Computed values

Within r2SCAN+rVV10, a surface O atom (bonded to H and 2 Al, and to Hf of the adsorbate; donating 2 H bonds to O; level with the adsorbate-free surface's top heavy atom) beside the adsorbed product of the step O-H* + HfI4 → O-HfI3* + HI on hydroxylated α-Al2O3(0001), with 15.3 bridging OH per nm² (coverage 0.73 per nm²) (remark: the product may have lower forms) is found to have an oxygen–hydrogen bond length of 0.99 Å, an O-Al bond length (min) of 1.91 Å, a maximum O–Al bond length of 2.04 Å, a d(O–Hf_ads) of 2.18 Å and a shortest donated H···O hydrogen-bond length of 2.05 Å.
A surface O atom (bonded to H and Si, and to Hf of the adsorbate; donating an H bond to O; 0.4 Å below the adsorbate-free surface's top heavy atom) beside intact adsorbed Hf(OiPr)4 on a-SiO<sub>2</sub> with OH coverage of 4.1 nm⁻² (surface coverage 0.34 nm⁻²) was studied in r2SCAN+rVV10 (remark: one small patch, and a learned potential made the glass; the surface is metastable, as it has a lower form; at best metastable, as a reacted form is lower), where its oxygen–hydrogen bond length equals 0.99 Å, its oxygen–silicon bond length equals 1.63 Å, its d(O–Hf_ads) equals 2.42 Å and its length of the hydrogen bond donated to oxygen, measured between H and the acceptor equals 1.67 Å.